Simulation summary

HSE06 gives Ta substituting for Sr in SrSiO3 (space group Pm-3m) (1 in 7) (remark: doubtful: the moment doesn't fit the electron count, so bands are partly filled on this k-mesh) a theoretical largest spacing between adjacent energy levels near the Fermi level of 2.922 eV, a theoretical E_gap (HOMO-LUMO) of 0.000 eV, a total spin moment per cell of 1.5 μ_B and a max. atomic spin moment ms of 1.522 μ_B. SG4 gives LaPtNi2 (space group C2/m, No. 12) a DOS near EF (about ±0.4 eV) of 0.886 states/eV per atom. MS0 predicts that CuAl2-type Ta2Ni has a DOS near EF (about ±0.4 eV) of 0.883 states/eV per atom. PBEsol gives a nitrogen dopant on an oxygen site (NO) in Ba2CdPoO6 (space group Fm-3m, No. 225) (1 of 24 replaced) a substitution energy of 4.95 eV. BEEF-vdW gives MgLu3Rh3Cu2 (space group Amm2, No. 38) a DOS near EF (about ±0.4 eV) of 0.442 states/eV per atom. r2SCAN predicts that Hf6InGaN (space group F-43m, No. 216) has a mass density of 12.46 g/cc, a ⟨dNN⟩ of 2.432 Å, a length of lattice vector a of 8.779 Å, an average distance from In to its 12 nearest neighbors of 3.104 Å and an average distance from Ga to its 12 nearest neighbors of 3.104 Å. PBEsol predicts that a neutral C interstitial in Nb4Cr4CN3 (space group Amm2) (24-atom cell) has a DOS near EF (about ±0.4 eV) of 0.413 states/eV per atom. r2SCAN predicts that Ba3RaTe4 (space group Pm-3m, No. 221) has a hole conductivity effective mass (directional harmonic mean) of 0.431 m_e, an arithmetic mean of the Voigt and Reuss shear moduli of 17.47 GPa, a Hill-averaged Young's modulus of 43.92 GPa, an alloy formation enthalpy from the Fm-3m parent compounds RaTe and BaTe of 5.518 meV/atom, a Poisson's ratio (Voigt–Reuss–Hill average) of 0.257 and an aggregate compressional wave velocity VP of 3.178 km/s. vdW-DF-C09 predicts that the (10-10) facet of LuIrAl (space group P-62m, No. 189) (17.9 Å thick) (remark: doubtful: it includes the strain energy of another functional's geometry) has a surface energy per unit area of 2.08 J m-2. PET-OMat-S (machine-learned potential) gives a neutral vanadium interstitial in Ag3Mn3VSe8 (space group R-3m, No. 166) (supercell size: 30 atoms, reference: pure elements) a formation energy E_f of 0.16 eV. PBEsol predicts that the (0 0 1) facet of Cs2VF4 (space group I4/mmm, No. 139) (14.6 Å thick) (remark: not the ground state) has a work function Φ of 1.37 eV. optB86b-vdW predicts that a phosphorus dopant on an oxygen site (PO) (5-fold site) in Mg6ZrO8 (space group Fm-3m, No. 225) (1 of 32 replaced) has a total spin moment per cell of 0.999 μ_B and a max. atomic spin moment ms of 0.342 μ_B. PBEsol predicts that the (001) surface of AuAlS2 (space group C2/c) (8.8 Å film) has a surface energy per unit area of 0.40 J m-2. r2SCAN gives LuScGe2 (space group Pm) a shear sound speed (polycrystalline) of 2.862 km/s and a Debye temperature (elastic) of 347.5 K. HSE06 predicts that a cadmium dopant on an indium site (CdIn) (6-fold site) in indium monoselenide (space group Pmmn, No. 59) (1 of 12 replaced) (remark: doubtful: it includes the strain energy of another functional's geometry) has a substitution energy of -0.04 eV. r2SCAN predicts that Ba3La4O9 (space group R3, No. 146) has a length of lattice vector a of 6.364 Å and a lattice constant c of 27.07 Å. GAM predicts that AgNi3PdSn (space group R3m, No. 160) (remark: doubtful: the cell and its end members may not have kept one structure) has an alloy formation enthalpy from the F-43m parent compounds AgNi4Sn and AgPd4Sn of 20.13 meV/atom. r2SCAN predicts that SrLaCo2O5 (space group P4/mmm, No. 123) has a cell volume per atom of 12.6 Å³ per atom. r2SCAN predicts that a bromine dopant on a tellurium site (BrTe) (site 3 of 3) in La6GeTe5 (space group C2/m, No. 12) (1 of 15 replaced) has a DOS near EF (about ±0.4 eV) of 0.566 states/eV per atom. HLE16 gives Mg2CdZn2Se5 (space group R3m, No. 160) a CBM effective mass of 0.23 m_e. HSE06 predicts that the (10-10) facet of V2W7 (space group P-3m1, No. 164) (11.4 Å thick) has a DOS near EF (about ±0.2 eV) of 0.463 states/eV per atom. SevenNet-0 (machine-learned potential) gives a neutral O vacancy in BaPdSbO6 (space group P312) (27-atom cell, from the pure elements) a formation energy E_f of 0.68 eV. PBEsol gives the (010) surface of Bi3AsS3 (space group P21/m) (6.2 Å film) a theoretical band gap Eg of 0.00 eV. WC gives the (1 1 0) facet of Mn2NiAl3 (space group P4/mmm, No. 123) (5.9 Å thick) a magnetization M of 1.06 Bohr magnetons per atom.